DFT results

InLaMgSe3 in Cmcm by r²SCAN+rVV10 -> energy above hull 161 meV/atom, cohesive energy 4.22 eV/atom, density 4.83 g/cm³